With PET-OMAD-S (machine-learned potential), we obtain for HfTlAlBi2 in P-4m2 (remark: without LO-TO splitting) a highest-frequency Γ mode without LO–TO splitting of 270 cm⁻¹. Calculations on cubic perovskite SrHfS3 with LAK (remark: without LO-TO splitting) yield a highest-frequency Γ mode without LO–TO splitting of 342 cm⁻¹.